DFT results

1. SrRh2Zn [R-3m]: optPBE-vdW (remark: without LO-TO splitting) highest optical phonon frequency at Γ 228 cm^-1
2. ordered Mg0.8Zn0.2Se [R3m, no. 160], at 3 GPa: HISS mean atomic volume 24 Å^3/atom